Within DFT (PBEsol), Co3Ga2 (space group P4/mmm) is found to have a max. atomic spin moment ms of 1.774 μ_B.
monoclinic magnesium chromium fluoride MgCrF5 (space group #15) was studied in vdW-DF-C09, where its max. atomic spin moment ms equals 2.716 μ_B.
MnZnF4 (space group C2/c) was studied in r2SCAN50, where its max. atomic spin moment ms equals 4.522 μ_B and its energy relative to the P-1 phase equals 47.24 meV per atom.
monoclinic copper gallium oxide (space group #6) was studied in hybrid DFT (HSE06), where its max. atomic spin moment ms equals 0.019 μ_B.
trigonal indium nickel gallium fluoride InNiGaF6 (space group #149) was studied in AM05, where its max. atomic spin moment ms equals 1.639 μ_B.
Within HSE12s, tetragonal titanium tritelluride (space group #123) is found to have a max. atomic spin moment ms of 1.652 μ_B.
tetragonal nickel indium sulfide (space group #82) was studied in v2-sregTM, where its max. atomic spin moment ms equals 1.256 μ_B.
trigonal Ho2CN2O2 (space group #164) (20 GPa) was studied in PBEsol+SOC, where its max. atomic spin moment ms equals 3.735 μ_B and its maximum absolute site-resolved orbital moment m_orb equals 3.405 μ_B.
orthorhombic CrGa2TeO8 (space group #65) ((001) biaxial strain, ε = +1.2%) was studied in TM, where its max. atomic spin moment ms equals 1.974 μ_B, its E(ε) − E(0) equals 3.042 meV per atom and its average in-plane stress (tensile positive) equals 4.226 GPa.
NaTbS2 (space group R-3m) was studied in rMS-RPBEl, where its max. atomic spin moment ms equals 5.792 μ_B.
MnPb3S2Te2 (space group R-3m) was studied in hybrid DFT (HSE06), where its max. atomic spin moment ms equals 4.576 μ_B.
Within r2SCAN+SOC, cubic double perovskite barium gadolinium niobate is found to have a max. atomic spin moment ms of 6.714 μ_B and a maximum absolute site-resolved orbital moment m_orb of 0.004 μ_B.
Within DFT (r2SCAN), ReF6 (space group P-31m) is found to have a max. atomic spin moment ms of 0.843 μ_B.
tetragonal intermetallic SrMnSn (space group #129) (1 GPa) was studied in DFT (r2SCAN), where its max. atomic spin moment ms equals 4.123 μ_B.
Within TASK, MnNiV2O7 (space group C2) (-4.5% uniaxial strain along [001]) (remark: not the ground state) is found to have a max. atomic spin moment ms of 4.534 μ_B.
Within DFT (PBEsol), hexagonal intermetallic EuCuBi (space group #194) is found to have a max. atomic spin moment ms of 6.584 μ_B.